| formula | system | theory | remark | thermochemical threshold energy at 0 K [eV] |
|---|---|---|---|---|
| gas-phase dissociative ionization e⁻ + SiMe2I → SiMeI⁺ + CH3 + 2 e⁻ | - | ωB97M-V//ωB97X-D3(BJ) | not checked against measurements | 10.62 |
| gas-phase dissociative electron attachment e⁻ + AlH2(OtBu) → AlH2 + OtBu⁻ | - | ωB97M-V//ωB97X-D3(BJ) | not checked against measurements | 3.28 |
| the gas-phase dissociative electron attachment e⁻ + GaMe2(NHMe) → GaMe2⁻ + NHMe | - | B2GP-PLYP-D3(BJ)//ωB97X-D3(BJ) | not checked against measurements | 2.77 |
| the gas-phase dissociative ionization e⁻ + EtCpH → C6H7 (SMILES [CH2]C1=CC=CC1) + CH3⁺ + 2 e⁻ | parent molecule: 1-ethylcyclopentadiene | B2GP-PLYP-D3(BJ)//ωB97X-D3(BJ) | this method's mean absolute error is over its lab check's limit; spin-contaminated | 12.71 |
| gas-phase dissociative ionization e⁻ + PMe2(NHtBu) → PMe(NHtBu)⁺ + CH3 + 2 e⁻ | - | r²SCAN-D4//ωB97X-D3(BJ) | not checked against measurements | 8.88 |
| the gas-phase dissociative electron attachment e⁻ + Ru(allyl)I(CO) → Ru(allyl)(CO) + I⁻ | - | PBE0-D3(BJ)//ωB97X-D3(BJ) | not checked against measurements | -0.05 |
| gas-phase ion-pair process e⁻ + GeH3(NCO) → GeH3⁺ + NCO⁻ + e⁻ | - | ωB97M-V//ωB97X-D3(BJ) | not checked against measurements | 8.54 |
| process WOF(g) + e⁻ → WO(g) + F⁺(g) + 2e⁻ | - | r²SCAN-D4//ωB97X-D3(BJ) | not checked against measurements; a ground state's spin is unsure | 23.85 |
| gas-phase dissociative electron attachment e⁻ + BCl2(NHtBu) → BCl(NHtBu)⁻ + Cl | - | ωB97M-V//ωB97X-D3(BJ) | not checked against measurements | 4.45 |
| gas-phase dissociative electron attachment e⁻ + TMDSO → (CH3)2SiHOSiH(CH2)CH3⁻ + H | parent molecule: 1,1,3,3-tetramethyldisiloxane | r²SCAN-D4//ωB97X-D3(BJ) | not checked against measurements | 2.92 |
| gas-phase dissociative ionization e⁻ + NsBu2 → CH3CH2CH(CH3)N + CH3CHCH2CH3⁺ + 2 e⁻ | parent molecule: di-sec-butylaminyl radical | r²SCAN-D4//ωB97X-D3(BJ) | not checked against measurements | 10.18 |
| gas-phase dissociative ionization e⁻ + ZnMeF → ZnF⁺ + CH3 + 2 e⁻ | - | B2GP-PLYP-D3(BJ)//ωB97X-D3(BJ) | not checked against measurements | 12.61 |
| the gas-phase ion-pair formation e⁻ + ZrCpCl3 → ZrCpCl2⁺ + Cl⁻ + e⁻ | - | PBE0-D3(BJ)//ωB97X-D3(BJ) | not checked against measurements | 8.03 |
| the gas-phase dissociative ionization e⁻ + CoBr2 → CoBr + Br⁺ + 2 e⁻ | - | PBE0-D3(BJ)//ωB97X-D3(BJ) | not checked against measurements | 15.39 |
| the gas-phase dissociative ionization e⁻ + PdO(OH) → Pd(OH)⁺ + O + 2 e⁻ | - | PBE0-D3(BJ)//ωB97X-D3(BJ) | not checked against measurements | 11.68 |
| gas-phase dissociative ionization e⁻ + AlMe(nPr) → AlMe + nPr⁺ (rearranged) + 2 e⁻ | - | PBE0-D3(BJ)//ωB97X-D3(BJ) | not checked against measurements | 8.93 |
| gas-phase ion-pair formation e⁻ + HfCpMe → HfCp⁺ + CH3⁻ + e⁻ | - | PBE0-D3(BJ)//ωB97X-D3(BJ) | not checked against measurements; a ground state's spin is unsure | 9.05 |
| process IrCl3(NH2)(g) + e⁻ → IrCl2(NH2)(g) + Cl⁺(g) + 2e⁻ | - | B2GP-PLYP-D3(BJ)//ωB97X-D3(BJ) | not checked against measurements; spin-contaminated | 15.04 |
| gas-phase dissociative ionization e⁻ + Al(C5Me5)Me → AlMe + C5Me5⁺ + 2 e⁻ | - | ωB97M-V//ωB97X-D3(BJ) | not checked against measurements | 8.62 |
| H⁻ formation from gaseous SnHF2 by electron-induced ion-pair dissociation, leaving SnF2⁺ | - | B2GP-PLYP-D3(BJ)//ωB97X-D3(BJ) | not checked against measurements | 11.30 |
| the gas-phase dissociative ionization e⁻ + RhCl(OH) → RhCl⁺ + OH + 2 e⁻ | - | r²SCAN-D4//ωB97X-D3(BJ) | not checked against measurements | 11.98 |
| gas-phase ion-pair formation e⁻ + CF3CH=CF2 → CF3CHCF⁺ (rearranged) + F⁻ + e⁻ | parent molecule: 1,1,3,3,3-pentafluoropropene | CCSD(T)//ωB97X-D3(BJ) | not checked against measurements | 9.21 |
| gas-phase electron–CCl2I collision process yielding the CClI⁺ fragment ion, a neutral Cl atom and 2 free electrons | - | CCSD(T)//ωB97X-D3(BJ) | not checked against measurements | 11.50 |
| the gas-phase dissociative ionization e⁻ + P(iPr)Cl2 → PCl2⁺ + iPr + 2 e⁻ | - | r²SCAN-D4//ωB97X-D3(BJ) | not checked against measurements | 11.16 |
| reaction WF5Cl(g) + e⁻ → WF5(g) + Cl⁻(g) | - | CCSD(T)//ωB97X-D3(BJ) | not checked against measurements; some of this molecule's thresholds have a large triples correction | -0.32 |
| electron-induced ionization and fragmentation of an isolated C6F12O molecule into a rearranged CF3CFC(O)CF2CF3⁺ ion and a neutral CF3 fragment (2 outgoing electrons) | parent molecule: perfluoro(2-methyl-3-pentanone) | PBE0-D3(BJ)//ωB97X-D3(BJ) | - | 12.82 |
| the gas-phase dissociative ionization e⁻ + Pt(cod) → Pt⁺ + cod + 2 e⁻ | cod: 1,5-cyclooctadiene | ωB97M-V//ωB97X-D3(BJ) | not checked against measurements; far from the other functionals; includes a large, rough spin-orbit shift | 10.90 |
| Si(SiH3)3⁻ formation through loss of neutral SiH3 in DEA to gaseous Si5H12 | - | r²SCAN-D4//ωB97X-D3(BJ) | not checked against measurements | 0.53 |
| the gas-phase ion-pair formation e⁻ + W(CO)4(SMe2) → W(CO)4⁻ + Me2S⁺ + e⁻ | - | B2GP-PLYP-D3(BJ)//ωB97X-D3(BJ) | not checked against measurements | 8.46 |
| process GeHF2Cl(g) + e⁻ → GeHF2(g) + Cl⁺(g) + 2e⁻ | - | B2GP-PLYP-D3(BJ)//ωB97X-D3(BJ) | not checked against measurements | 16.97 |
| gas-phase dissociative ionization e⁻ + GeH3Ph → GeH2Ph⁺ + H + 2 e⁻ | - | B2GP-PLYP-D3(BJ)//ωB97X-D3(BJ) | not checked against measurements | 10.15 |
| O⁻ formation from gaseous TeO2F2 by electron-induced ion-pair dissociation, leaving TeOF2⁺ | - | ωB97M-V//ωB97X-D3(BJ) | not checked against measurements; unsure, as CCSD(T) disagrees | 11.25 |